Calculated properties

formula; case; theory; remark; result
an O vacancy near the interface of amorphous SiO2 on β-Ga2O3(010); 5.3 Å into the β-Ga2O3 from interface 1, at a site bonded to 3 Ga; DFT-HSE06; "one site in one model; this method missed its lab check"; "thermodynamic transition level ε(+2/0) relative to the β-Ga2O3 VBM 2.89 eV; transition level below conduction band of β-Ga2O3 (+2/0) 1.30 eV; (+2/0) charge transition level above the a-SiO2 VBM 3.33 eV; conduction band minimum of amorphous SiO2 minus the (+2/0) charge transition level 4.14 eV"
W on Ga's site with added H near the interface of amorphous Al2O3 on β-Ga2O3(-201); distance into β-Ga2O3 from interface 1: 7.0 Å; DFT-HSE06; "one site in one model; one charge is only metastable; the passivant doesn't stay bonded at the defect; its depth differs with its charge; not checked against measurements"; thermodynamic transition level ε(+1/0) relative to the β-Ga2O3 VBM 4.28 eV